Calculated properties

K2MgBeF6 (space group Fm-3m) was studied in PBE, where its ρ_calc equals 3.19 g/cc, its energy above the convex hull of competing phases equals 155 meV/atom and its E_coh per atom equals 4.45 eV atom⁻¹.

NaIn4Br5 (space group Pmma) was studied in r2SCAN+rVV10, where its total magnetic moment per atom equals 0.00 μB per atom.